Relaxed structures from a DFT study of a Si vacancy near the interface of nitrided SiO2 on the polar faces of 4H-SiC

They can include metastable forms and reference structures, such as a clean host or a free molecule. Learned potentials proposed many of the starting structures, and made any amorphous part.

A periodic cell (C83H3N13O62Si121, net moment 2 μB), relaxed in r2SCAN:
282
Lattice="11.0972 0 0 -0.4268 11.089 0 -0.4669 -0.38 26.8402" pbc="T T T"
C 7.98 0.744 0.467
C 2.012 2.064 0.726
C 3.239 7.286 0.705
C 10.102 2.922 0.841
C 6.312 6.514 0.769
C 0.145 7.974 0.766
N 5.354 9.545 0.816
N 4.99 1.366 0.925
C 1.176 5.066 0.895
N 2.416 10.244 0.941
N 10.529 10.976 0.917
N 7.072 3.6 0.988
N 4.171 4.284 0.985
N 8.299 8.857 0.992
N 9.201 5.84 1.058
Si 7.019 10.103 1.125
Si 6.676 1.883 1.347
Si 4.991 7.837 1.276
Si 1.564 0.327 1.373
Si 9.704 1.097 1.354
Si 3.748 2.582 1.37
Si 0.743 3.331 1.448
Si 5.822 4.768 1.449
Si 2.914 5.511 1.442
Si 1.952 8.553 1.352
Si 9.985 9.35 1.411
Si 4.107 10.746 1.355
Si 8.748 4.131 1.461
Si -0.203 6.263 1.508
Si 7.998 7.103 1.456
C 6.744 1.753 3.232
C 4.952 7.745 3.193
C 1.952 8.49 3.242
C 4.144 10.684 3.231
C 1.601 0.378 3.261
C 9.695 0.944 3.32
C 3.725 2.573 3.264
C 0.734 3.329 3.31
C 8.824 4.048 3.321
C 5.855 4.798 3.313
C 2.861 5.551 3.308
C 7.935 7.12 3.317
C -0.166 6.326 3.353
C 10.028 9.408 3.351
Si 5.922 11.023 3.795
Si 3.318 0.85 3.893
Si 0.319 1.585 3.908
Si 8.418 2.265 3.915
Si 5.451 3.03 3.901
Si 2.455 3.812 3.923
Si 10.531 4.564 3.941
Si 7.546 5.326 3.942
Si 4.571 6.035 3.912
Si 1.567 6.781 3.925
Si 6.605 8.354 3.934
Si 3.681 8.978 3.861
Si 0.722 9.76 3.908
Si 9.64 7.611 3.956
C 9.236 10.6 4.025
C 8.933 10.5 5.579
C 6.31 0.101 5.738
C 3.319 0.855 5.786
C 0.335 1.606 5.79
C 8.428 2.333 5.796
C 5.453 3.067 5.787
C 2.465 3.821 5.804
C 10.557 4.56 5.816
C 7.567 5.311 5.816
C 4.589 6.046 5.798
C 1.593 6.78 5.811
C 9.689 7.535 5.825
C 6.699 8.251 5.815
C 3.723 8.981 5.77
C 0.761 9.73 5.791
Si 7.178 9.989 6.337
Si 1.611 0.362 6.409
Si 9.724 1.103 6.377
Si 6.725 1.824 6.4
Si 3.748 2.583 6.411
Si 0.755 3.33 6.416
Si 8.843 4.068 6.412
Si 5.862 4.803 6.422
Si 2.886 5.551 6.421
Si -0.123 6.296 6.422
Si 7.986 7.031 6.441
Si 5 7.764 6.434
Si 2.027 8.5 6.431
Si 10.147 9.26 6.399
Si 4.176 10.706 6.393
C 1.61 0.357 8.286
C 9.712 1.086 8.261
C 6.724 1.842 8.297
C 3.752 2.59 8.291
C 0.755 3.329 8.296
C 8.843 4.075 8.284
C 5.862 4.806 8.312
C 2.893 5.552 8.301
C -0.119 6.299 8.297
C 7.997 7.03 8.327
C 5.006 7.763 8.319
C 2.025 8.5 8.327
C 10.135 9.259 8.297
C 7.174 9.989 8.261
C 4.167 10.713 8.297
Si -0.094 -0.114 8.934
Si 8.01 0.615 8.922
Si 5.018 1.351 8.934
Si 2.055 2.071 8.893
Si 10.111 2.825 8.864
Si 7.146 3.575 8.932
Si 1.179 5.087 8.898
Si 9.283 5.792 8.941
Si 6.288 6.532 8.95
Si 8.434 8.764 8.934
Si 5.454 9.487 8.926
Si 4.16 4.314 8.951
Si 3.303 7.269 8.966
Si 0.308 8.015 8.95
Si 2.456 10.224 8.953
C 10.104 2.824 10.715
C -0.089 -0.106 10.84
C 8.008 0.623 10.825
C 5.01 1.356 10.832
C 2.063 2.061 10.754
C 7.154 3.586 10.829
C 1.181 5.098 10.759
C 9.289 5.79 10.841
C 6.291 6.534 10.844
C 8.433 8.771 10.832
C 5.439 9.477 10.835
C 4.163 4.319 10.86
C 3.296 7.261 10.871
C 0.295 8.011 10.862
C 2.445 10.22 10.867
Si 0.749 3.325 11.158
Si 9.727 1.134 11.437
Si 6.718 1.861 11.44
Si 8.882 4.053 11.44
Si 8.007 7.04 11.441
Si 1.61 0.386 11.505
Si 3.723 2.59 11.466
Si 5.882 4.811 11.481
Si 2.861 5.532 11.498
Si -0.105 6.269 11.495
Si 5.005 7.745 11.493
Si 2.001 8.487 11.493
Si 10.135 9.273 11.479
Si 7.14 9.991 11.454
Si 4.162 10.716 11.461
C 0.75 3.321 12.883
C 9.742 1.163 13.337
C 6.701 1.876 13.311
C 8.015 7.052 13.307
C 7.127 10.003 13.344
C 3.706 2.603 13.377
C 8.917 4.043 13.361
C 5.921 4.825 13.396
C 2.841 5.496 13.437
C 4.986 7.719 13.417
C 1.983 8.478 13.38
C 10.129 9.306 13.391
C 4.155 10.703 13.356
C 1.61 0.409 13.499
C -0.113 6.246 13.452
Si 0.375 1.83 13.907
Si 8.423 2.352 13.927
Si 2.23 3.728 13.898
Si -0.359 4.375 13.909
Si 7.678 5.325 13.93
Si 3.7 8.976 13.937
Si 8.821 10.547 13.949
Si 6.272 0.153 13.95
Si 3.352 0.88 14.013
Si 5.44 3.122 13.993
Si 9.692 7.577 13.965
Si 6.715 8.258 13.976
Si 4.57 5.959 14.056
Si 1.581 6.724 14.095
Si 0.734 9.738 14.079
C 0.752 3.292 15.205
O 7.965 5.449 15.547
H 6.726 8.254 15.457
O 3.657 0.964 15.639
O 8.407 2.189 15.568
O 3.502 8.935 15.562
O 8.57 10.734 15.586
N 6.317 0.407 15.696
O 4.573 5.686 15.699
N 9.518 7.775 15.678
N 5.394 3.104 15.756
N 0.751 9.426 15.829
N 1.642 6.789 15.877
Si 7.94 0.753 16.196
Si 5.075 1.465 16.3
H 0.739 3.266 16.295
Si 2.148 8.431 16.304
Si 8.995 6.322 16.443
Si 5.026 4.499 16.733
O 10.365 5.446 16.722
Si -0.611 8.779 16.708
Si 0.619 6.258 17.198
O 6.129 5.176 17.725
O 0.04 7.691 17.738
O 7.931 0.876 17.774
O 3.918 3.939 17.82
O 8.224 6.78 17.759
O 2.609 8.407 17.832
O 9.764 9.694 17.833
O 4.921 1.528 17.918
Si 6.87 6.366 18.527
O 1.156 5.663 18.635
Si 3.995 2.6 18.745
O 5.947 7.691 18.685
O 0.273 0.666 18.824
O 2.513 1.993 18.936
Si 10.008 10.482 19.219
Si 7.619 0.395 19.274
O 2.066 10.425 19.345
O 6.024 10.353 19.317
Si 2.469 8.859 19.361
Si 1.723 0.747 19.549
Si 5.532 8.852 19.74
O 9 -0.232 19.793
O 7.418 5.85 19.951
Si 0.667 6.396 20.043
O 3.944 8.795 20.008
O 7.394 1.747 20.127
O 10.123 6.246 20.118
O 1.431 7.849 20.106
O 4.598 2.832 20.218
O -0.375 9.824 20.559
O 8.907 3.912 20.835
Si 8.791 5.541 20.752
O 6.231 8.467 21.14
O 1.438 0.874 21.154
Si 7.901 2.73 21.322
O 1.142 5.683 21.426
Si 5.106 2.635 21.736
Si 0.218 10.695 21.819
O 6.53 3.398 21.894
O 5.407 1.084 22.128
O 8.568 6.125 22.236
O 7.604 10.442 22.151
O 8.645 1.863 22.474
Si 6.613 9.225 22.499
O 10.534 0.088 22.753
O 3.974 3.139 22.761
O 1.261 9.925 22.795
Si 8.976 0.36 22.977
Si 1.271 5.804 23.029
O 5.32 9.832 23.251
O 7.345 8.178 23.444
Si 5.274 0.26 23.516
Si 7.713 6.617 23.495
O 2.346 6.933 23.453
O 1.813 4.387 23.558
O 6.364 5.736 23.667
O -0.098 6.162 23.806
O 3.719 0.235 23.878
Si 3.17 3.679 24.045
Si 2.027 10.376 24.159
O 8.631 0.066 24.546
O 6.144 0.924 24.733
O 4.18 4.699 24.792
Si 5.28 5.877 24.848
O 8.6 6.529 24.822
O 4.568 7.334 24.75
Si 2.967 7.538 24.81
O 2.552 9.075 24.936
O 1.491 0.154 25.118
O 2.639 2.548 25.076
Si 10.094 6.083 25.148
O -0.062 2.194 25.232
O 8.269 2.435 25.325
Si 7.606 0.933 25.468
O 9.973 4.502 25.533
Si 1.413 1.67 25.69
Si 9.726 2.934 25.855
O 2.463 6.716 26.126
O 6.125 5.858 26.223
O -0.395 7.214 26.183
H 0.75 4.702 26.646

A periodic cell (C83H3N13O62Si121, charge -1, net moment 3 μB), relaxed in r2SCAN:
282
Lattice="11.0972 0 0 -0.4268 11.089 0 -0.4669 -0.38 26.8402" pbc="T T T"
C 7.982 0.696 0.532
C 2.021 2.056 0.73
C 3.256 7.277 0.707
C 10.111 2.903 0.85
C 6.327 6.512 0.773
C 0.173 7.956 0.764
N 5.339 9.544 0.832
N 4.996 1.367 0.932
C 1.189 5.052 0.893
N 8.367 8.805 0.924
N 2.416 10.24 0.942
N 10.537 10.967 0.918
N 7.084 3.593 0.99
N 4.182 4.28 0.983
N 9.228 5.814 1.042
Si 5.003 7.845 1.29
Si 7.028 9.993 1.325
Si 1.564 0.32 1.378
Si 9.7 1.075 1.366
Si 6.686 1.87 1.367
Si 3.759 2.581 1.377
Si 5.837 4.767 1.449
Si 2.926 5.506 1.441
Si 8.03 7.09 1.445
Si 1.967 8.546 1.351
Si 10.001 9.325 1.385
Si 4.114 10.744 1.364
Si 0.749 3.32 1.451
Si 8.76 4.117 1.464
Si -0.187 6.25 1.506
C 4.945 7.755 3.193
C 1.958 8.495 3.241
C 4.118 10.71 3.241
C 1.59 0.387 3.265
C 9.687 0.938 3.327
C 6.723 1.802 3.253
C 3.721 2.585 3.27
C 0.736 3.33 3.313
C 8.832 4.033 3.325
C 5.856 4.815 3.313
C 2.868 5.554 3.308
C -0.151 6.321 3.35
C 7.965 7.066 3.307
C 10.032 9.402 3.343
Si 6.319 -0.002 3.82
Si 6.655 8.396 3.8
Si 3.305 0.861 3.894
Si 0.309 1.587 3.907
Si 8.411 2.265 3.916
Si 5.448 3.057 3.903
Si 2.456 3.82 3.92
Si 10.533 4.564 3.937
Si 7.558 5.323 3.933
Si 4.58 6.057 3.906
Si 1.577 6.786 3.917
Si 9.644 7.599 3.941
Si 3.692 8.995 3.858
Si 0.721 9.762 3.9
C 9.24 10.595 4.018
C 8.931 10.507 5.573
C 6.29 0.137 5.769
C 3.31 0.871 5.79
C 0.331 1.615 5.793
C 8.423 2.342 5.803
C 5.448 3.088 5.793
C 2.464 3.834 5.806
C 10.558 4.568 5.816
C 7.568 5.32 5.813
C 4.592 6.061 5.796
C 1.596 6.79 5.809
C 9.694 7.541 5.817
C 6.71 8.277 5.757
C 3.725 9 5.77
C 0.76 9.739 5.789
Si 7.167 10.003 6.303
Si 1.607 0.372 6.404
Si 9.719 1.111 6.37
Si 6.714 1.844 6.408
Si 3.746 2.596 6.408
Si 0.754 3.34 6.411
Si 8.84 4.078 6.406
Si 5.863 4.82 6.416
Si 2.891 5.565 6.413
Si -0.121 6.306 6.412
Si 7.979 7.053 6.41
Si 5.019 7.787 6.399
Si 2.031 8.512 6.421
Si 10.145 9.267 6.387
Si 4.17 10.728 6.396
C 1.607 0.367 8.287
C 9.71 1.096 8.26
C 6.723 1.86 8.307
C 3.75 2.603 8.293
C 0.754 3.339 8.296
C 8.842 4.087 8.283
C 5.862 4.82 8.312
C 2.894 5.564 8.299
C -0.118 6.31 8.293
C 7.996 7.044 8.313
C 5.011 7.779 8.304
C 2.025 8.511 8.324
C 10.134 9.269 8.292
C 7.171 10.001 8.251
C 4.161 10.725 8.305
Si -0.097 -0.105 8.926
Si 8.006 0.625 8.913
Si 5.017 1.363 8.931
Si 2.053 2.081 8.888
Si 10.109 2.835 8.858
Si 7.146 3.59 8.93
Si 4.161 4.327 8.944
Si 1.18 5.098 8.891
Si 9.281 5.806 8.928
Si 6.288 6.548 8.936
Si 0.308 8.026 8.94
Si 8.43 8.776 8.919
Si 5.454 9.499 8.914
Si 2.454 10.234 8.949
Si 3.309 7.282 8.951
C 10.103 2.834 10.714
C -0.091 -0.096 10.838
C 8.006 0.633 10.823
C 5.009 1.367 10.834
C 2.061 2.07 10.754
C 7.153 3.598 10.832
C 1.181 5.109 10.757
C 9.287 5.802 10.836
C 6.291 6.546 10.839
C 8.432 8.781 10.826
C 5.439 9.488 10.832
C 4.162 4.329 10.86
C 3.297 7.273 10.865
C 0.295 8.021 10.858
C 2.442 10.229 10.868
Si 0.748 3.335 11.152
Si 9.725 1.143 11.431
Si 6.717 1.872 11.435
Si 8.881 4.064 11.434
Si 8.006 7.05 11.432
Si 7.139 10.001 11.446
Si 1.607 0.395 11.498
Si 3.722 2.601 11.461
Si 5.881 4.824 11.476
Si 2.861 5.543 11.489
Si -0.106 6.279 11.486
Si 5.005 7.756 11.485
Si 2.001 8.497 11.486
Si 10.133 9.283 11.471
Si 4.161 10.726 11.455
C 0.749 3.33 12.879
C 9.741 1.172 13.336
C 6.7 1.885 13.31
C 8.014 7.061 13.303
C 7.127 10.011 13.341
C 3.705 2.612 13.376
C 8.916 4.052 13.36
C 5.92 4.834 13.396
C 2.84 5.506 13.434
C -0.114 6.255 13.448
C 4.984 7.727 13.415
C 1.982 8.486 13.378
C 10.128 9.314 13.388
C 4.154 10.712 13.354
C 1.608 0.418 13.498
Si 6.271 0.161 13.945
Si 0.373 1.84 13.902
Si 8.422 2.36 13.925
Si 2.228 3.738 13.894
Si -0.36 4.385 13.903
Si 7.677 5.334 13.925
Si 3.699 8.984 13.933
Si 8.82 10.556 13.945
Si 3.35 0.888 14.008
Si 5.439 3.129 13.989
Si 9.691 7.586 13.959
Si 6.715 8.267 13.97
Si 4.568 5.967 14.054
Si 1.58 6.733 14.089
Si 0.733 9.746 14.073
C 0.748 3.303 15.201
O 7.964 5.458 15.545
H 6.727 8.262 15.452
O 3.655 0.969 15.637
O 8.404 2.195 15.568
O 3.501 8.941 15.56
O 8.569 10.741 15.585
N 6.316 0.411 15.694
O 4.567 5.687 15.7
N 9.519 7.782 15.675
N 5.392 3.107 15.755
N 0.75 9.434 15.827
N 1.641 6.797 15.876
Si 7.938 0.758 16.194
Si 5.073 1.468 16.296
H 0.732 3.278 16.291
Si 2.146 8.44 16.3
Si 8.995 6.33 16.438
Si 5.024 4.5 16.732
O 10.364 5.453 16.722
Si -0.611 8.785 16.703
Si 0.618 6.265 17.195
O 6.132 5.178 17.718
O 0.038 7.697 17.736
O 7.928 0.874 17.774
O 3.926 3.936 17.832
O 8.225 6.786 17.757
O 2.603 8.422 17.83
O 9.766 9.698 17.832
O 4.92 1.523 17.915
Si 6.875 6.362 18.526
O 1.156 5.667 18.63
O 5.951 7.686 18.688
O 0.279 0.663 18.824
Si 4.002 2.593 18.752
O 2.517 1.992 18.947
Si 10.011 10.481 19.221
Si 7.621 0.392 19.276
O 6.026 10.349 19.318
Si 2.469 8.86 19.365
O 2.073 10.427 19.365
Si 1.723 0.748 19.562
Si 5.537 8.846 19.744
O 9.001 -0.238 19.791
O 7.426 5.831 19.942
Si 0.668 6.391 20.045
O 3.947 8.787 20.004
O 7.403 1.742 20.132
O 10.124 6.235 20.114
O 1.432 7.846 20.103
O 4.612 2.807 20.224
O -0.374 9.824 20.56
O 8.914 3.9 20.848
Si 8.794 5.53 20.757
O 6.237 8.458 21.139
O 1.423 0.879 21.162
Si 7.907 2.718 21.337
O 1.143 5.675 21.422
Si 5.115 2.619 21.749
Si 0.211 10.692 21.829
O 6.535 3.394 21.896
O 5.433 1.077 22.153
O 8.565 6.126 22.23
O 7.602 10.432 22.156
O 8.642 1.847 22.489
Si 6.613 9.212 22.505
O 10.524 0.073 22.761
O 3.974 3.124 22.758
O 1.262 9.924 22.792
Si 8.966 0.343 23.005
Si 1.265 5.79 23.031
O 5.312 9.813 23.243
O 7.348 8.164 23.444
Si 5.284 0.242 23.538
O 1.821 4.374 23.544
Si 7.716 6.603 23.503
O 2.325 6.931 23.452
O 6.369 5.719 23.664
O -0.111 6.125 23.799
O 3.721 0.23 23.867
Si 3.171 3.665 24.047
Si 2.032 10.37 24.161
O 8.623 0.02 24.564
O 4.565 7.32 24.703
O 6.149 0.875 24.766
O 4.185 4.686 24.783
Si 5.281 5.869 24.845
O 8.606 6.51 24.822
Si 2.969 7.528 24.805
O 2.559 9.067 24.926
O 1.496 0.146 25.115
O 2.636 2.536 25.071
O -0.063 2.169 25.234
Si 10.094 6.05 25.157
O 8.271 2.373 25.346
Si 7.606 0.868 25.529
O 9.963 4.464 25.517
Si 1.414 1.658 25.702
Si 9.721 2.899 25.869
O 2.481 6.707 26.122
O 6.119 5.869 26.215
O -0.374 7.179 26.176
H 0.761 4.686 26.643

A periodic cell (C83H3N13O62Si121, charge -1, net moment 1 μB), relaxed in r2SCAN:
282
Lattice="11.0972 0 0 -0.4268 11.089 0 -0.4669 -0.38 26.8402" pbc="T T T"
C 7.977 0.771 0.46
C 2.006 2.068 0.731
C 3.226 7.288 0.715
C 10.096 2.936 0.843
C 6.3 6.531 0.783
C 0.125 7.987 0.781
N 5.319 9.534 0.8
N 4.986 1.372 0.921
C 1.165 5.074 0.903
N 2.395 10.245 0.932
N 10.516 10.984 0.926
N 7.068 3.625 0.98
N 4.164 4.29 0.989
N 9.189 5.863 1.065
N 8.254 8.904 1.08
Si 4.979 7.851 1.283
Si 6.944 10.194 1.291
Si 4.101 10.737 1.349
Si 1.553 0.326 1.377
Si 9.687 1.107 1.35
Si 6.679 1.898 1.353
Si 3.751 2.584 1.376
Si 2.906 5.514 1.448
Si 1.939 8.558 1.358
Si 9.95 9.362 1.431
Si 0.736 3.337 1.452
Si 8.738 4.15 1.464
Si 5.818 4.782 1.456
Si -0.217 6.273 1.518
Si 7.979 7.139 1.489
C 6.742 1.787 3.235
C 4.942 7.725 3.199
C 1.955 8.488 3.247
C 4.157 10.674 3.216
C 1.608 0.376 3.266
C 9.691 0.944 3.325
C 3.727 2.572 3.268
C 0.731 3.326 3.313
C 8.828 4.049 3.325
C 5.851 4.8 3.321
C 2.853 5.542 3.314
C 7.931 7.099 3.346
C -0.167 6.327 3.362
C 10.032 9.409 3.367
Si 6.023 10.953 3.607
Si 3.342 0.839 3.887
Si 0.319 1.58 3.907
Si 8.41 2.271 3.911
Si 5.461 3.028 3.9
Si 2.455 3.804 3.923
Si 10.53 4.564 3.942
Si 7.546 5.323 3.948
Si 4.567 6.032 3.912
Si 1.567 6.779 3.926
Si 3.697 8.976 3.854
Si 0.727 9.757 3.911
Si 9.632 7.607 3.964
Si 6.604 8.359 3.957
C 9.238 10.599 4.032
C 8.938 10.494 5.584
C 6.33 0.091 5.705
C 3.328 0.849 5.784
C 0.339 1.599 5.793
C 8.433 2.33 5.798
C 5.456 3.061 5.791
C 2.466 3.814 5.808
C 10.56 4.555 5.821
C 7.569 5.299 5.825
C 4.588 6.036 5.804
C 1.595 6.776 5.816
C 9.689 7.529 5.837
C 6.7 8.226 5.845
C 3.732 8.975 5.77
C 0.767 9.724 5.797
Si 7.171 9.981 6.317
Si 1.621 0.357 6.403
Si 9.725 1.097 6.373
Si 6.728 1.8 6.379
Si 3.754 2.575 6.405
Si 0.757 3.324 6.414
Si 8.844 4.059 6.412
Si 5.863 4.793 6.421
Si 2.888 5.544 6.42
Si -0.12 6.292 6.422
Si 7.983 7.02 6.449
Si 5.005 7.753 6.436
Si 2.037 8.497 6.426
Si 10.15 9.255 6.398
Si 4.206 10.704 6.364
C 1.615 0.351 8.287
C 9.716 1.08 8.263
C 6.729 1.835 8.294
C 3.756 2.584 8.292
C 0.758 3.322 8.3
C 8.847 4.069 8.289
C 5.865 4.799 8.316
C 2.895 5.545 8.305
C -0.115 6.293 8.302
C 8.003 7.02 8.339
C 5.006 7.755 8.328
C 2.029 8.494 8.329
C 10.139 9.253 8.301
C 7.178 9.981 8.262
C 4.175 10.707 8.29
Si -0.089 -0.12 8.929
Si 8.011 0.607 8.915
Si 5.025 1.343 8.925
Si 2.06 2.064 8.889
Si 10.114 2.817 8.862
Si 7.149 3.565 8.927
Si 4.163 4.307 8.947
Si 1.183 5.08 8.897
Si 9.287 5.784 8.942
Si 6.29 6.526 8.949
Si 0.312 8.01 8.947
Si 8.436 8.758 8.931
Si 5.458 9.482 8.919
Si 2.466 10.219 8.944
Si 3.306 7.262 8.965
C 10.108 2.818 10.718
C -0.085 -0.112 10.841
C 8.012 0.617 10.826
C 5.014 1.349 10.831
C 2.066 2.055 10.755
C 7.158 3.579 10.831
C 1.185 5.092 10.763
C 9.293 5.783 10.847
C 6.295 6.528 10.848
C 8.437 8.765 10.835
C 5.443 9.472 10.837
C 4.166 4.313 10.863
C 3.298 7.255 10.875
C 0.299 8.005 10.864
C 2.45 10.214 10.867
Si 0.752 3.318 11.156
Si 9.73 1.127 11.434
Si 6.722 1.855 11.436
Si 8.885 4.046 11.438
Si 8.011 7.034 11.439
Si 1.614 0.379 11.499
Si 3.727 2.583 11.462
Si 5.886 4.805 11.478
Si 2.864 5.526 11.496
Si -0.101 6.263 11.493
Si 5.008 7.74 11.49
Si 2.005 8.482 11.491
Si 10.139 9.268 11.476
Si 7.143 9.986 11.451
Si 4.166 10.71 11.457
C 0.753 3.315 12.884
C 9.745 1.157 13.338
C 6.704 1.87 13.312
C 8.018 7.047 13.309
C 7.13 9.997 13.346
C 3.71 2.597 13.377
C 8.92 4.038 13.363
C 5.924 4.82 13.398
C 2.844 5.49 13.44
C 4.988 7.714 13.418
C 1.986 8.472 13.383
C 10.132 9.301 13.393
C 4.157 10.698 13.357
C 1.613 0.403 13.501
C -0.11 6.24 13.455
Si 6.274 0.148 13.948
Si 0.377 1.824 13.905
Si 8.426 2.346 13.924
Si 2.233 3.722 13.898
Si -0.356 4.369 13.907
Si 7.682 5.319 13.93
Si 3.703 8.971 13.936
Si 8.823 10.542 13.948
Si 3.355 0.875 14.011
Si 5.444 3.116 13.99
Si 9.695 7.572 13.964
Si 6.718 8.253 13.975
Si 4.573 5.955 14.054
Si 1.584 6.718 14.095
Si 0.737 9.733 14.077
C 0.752 3.287 15.206
O 7.968 5.444 15.55
H 6.729 8.246 15.457
O 3.66 0.96 15.641
O 8.409 2.185 15.567
O 3.505 8.929 15.564
O 8.572 10.73 15.587
N 6.319 0.403 15.697
O 4.577 5.685 15.699
N 9.522 7.771 15.679
N 5.398 3.101 15.757
N 0.754 9.423 15.831
N 1.642 6.785 15.882
Si 7.942 0.75 16.193
Si 5.078 1.462 16.299
H 0.737 3.262 16.295
Si 2.149 8.427 16.303
Si 8.995 6.32 16.443
Si 5.028 4.497 16.73
O 10.363 5.445 16.733
Si -0.609 8.777 16.707
Si 0.619 6.257 17.203
O 6.127 5.176 17.727
O 0.04 7.691 17.741
O 7.934 0.876 17.771
O 3.918 3.939 17.818
O 8.22 6.783 17.756
O 2.608 8.406 17.833
O 9.766 9.692 17.834
O 4.922 1.528 17.918
Si 6.867 6.37 18.526
O 1.153 5.665 18.643
Si 3.994 2.6 18.743
O 5.943 7.695 18.682
O 0.27 0.668 18.818
O 2.511 1.993 18.927
Si 10.007 10.484 19.218
Si 7.618 0.399 19.272
O 2.064 10.428 19.341
O 6.022 10.358 19.311
Si 2.467 8.862 19.361
Si 1.72 0.75 19.545
Si 5.531 8.857 19.739
O 8.997 -0.232 19.79
O 7.415 5.859 19.95
O 3.943 8.801 20.005
O 7.394 1.754 20.118
O 10.118 6.253 20.118
Si 0.663 6.4 20.052
O 1.43 7.853 20.107
O 4.59 2.836 20.217
O -0.374 9.831 20.557
O 8.901 3.919 20.83
Si 8.786 5.549 20.757
O 1.434 0.883 21.147
O 6.232 8.475 21.136
Si 7.895 2.736 21.318
O 1.134 5.691 21.435
Si 5.099 2.642 21.738
Si 0.215 10.705 21.821
O 6.524 3.408 21.883
O 5.404 1.093 22.123
O 7.602 10.45 22.147
O 8.561 6.133 22.237
O 8.64 1.869 22.463
Si 6.609 9.234 22.499
O 10.527 0.099 22.744
O 3.968 3.15 22.759
O 1.261 9.939 22.792
Si 8.969 0.369 22.982
Si 1.263 5.816 23.042
O 5.313 9.843 23.239
O 7.34 8.183 23.438
Si 5.276 0.272 23.519
Si 7.71 6.623 23.503
O 2.33 6.954 23.455
O 1.817 4.401 23.562
O 6.366 5.737 23.674
O -0.108 6.168 23.812
O 3.718 0.25 23.869
Si 3.17 3.687 24.055
Si 2.028 10.391 24.161
O 8.627 0.073 24.543
O 6.152 0.939 24.721
O 4.562 7.337 24.717
O 4.186 4.702 24.795
O 8.6 6.546 24.824
Si 2.966 7.55 24.814
Si 5.281 5.887 24.858
O 2.557 9.089 24.929
O 1.486 0.169 25.108
O 2.635 2.554 25.075
O -0.062 2.209 25.233
Si 10.089 6.093 25.163
O 8.276 2.444 25.305
Si 7.608 0.942 25.484
O 9.966 4.512 25.533
Si 1.409 1.68 25.701
Si 9.721 2.943 25.862
O 2.466 6.724 26.125
O 6.119 5.888 26.23
O -0.401 7.225 26.191
H 0.741 4.71 26.653
